Computed values

Formula	Space group	System	Method	Remark	Result
zinc blende GeSi	#216	Hf$_{i}$ migration, an ordered alloy, path: the lowest for long-range travel, charge +1	r2SCAN	a change of spin could lower the barrier; not checked against measurements	lowest principal value of the migration dipole tensor, P$_{saddle}$ − ⟨P$_{ground}$⟩ with the ground state averaged over its orientations (positive when it dilates the lattice) 1.0 eV; middle eigenvalue of ΔP = P$_{saddle}$ − ⟨P$_{ground}$ state⟩, with ⟨ ⟩ the average over orientations (positive for lattice expansion) 8.8 eV; largest principal value of the saddle-point elastic dipole tensor relative to the orientationally averaged ground-state dipole tensor (positive for lattice expansion) 8.8 eV
OH-terminated amorphous SiO$_{2}$ (4.1 OH nm⁻²)	-	reaction O-H* + HfCp(NMe2)3 → O-Hf(NMe2)3* + CpH (HfCp(NMe2)3 = (cyclopentadienyl)tris(dimethylamido)hafnium), 1.45 nm² cell	rev-vdW-DF2//r2SCAN+rVV10	r2SCAN+rVV10 missed its lab check on barriers; a lower path may exist; one patch of a glass that a learned potential made; the slab has a lower form	activation energy E$_{a}$ referenced to the adsorbed state 1.48 eV; transition-state energy relative to the separated reactants 0.33 eV
Ge$_{2}$Rh$_{2}$Y	#139	r2SCAN structure	PBEsol + Boltzmann transport with a constant relaxation time	the same calculation in r2SCAN missed its lab check on Hall coefficients for a constant mean free path; a component's sign depends on the scattering that is assumed	low-field ordinary Hall constant at 295 K for a field applied along the a direction (positive if hole-like) 7.31 ×10⁻¹⁰ m³/C; low-field ordinary Hall coeff. (295 K, B ∥ c, n-type negative) 7.03 ×10⁻¹⁰ m³/C; directionally averaged low-field Hall coefficient R$_{0}$ at T = 295 K 7.21 ×10⁻¹⁰ m³/C
unsupported ultrathin film of alpha-phase Ga$_{2}$O$_{3}$ (corundum, R-3c) consisting of 8 cation layers parallel to (01-12)	-	indexed on a 5.0 × 5.0 × 13.4 Å cell, with 1 HF taken up on each face per 27 Å² cell	r2SCAN+rVV10	not checked against measurements; sensitive to the arrangement of H	unsigned vacuum potential jump ΔV$_{vac}$ between opposite faces 0.00 eV; ionization potential change ΔI compared with the bare slab (bulk valence band top to vacuum level, both faces averaged) 1.32 eV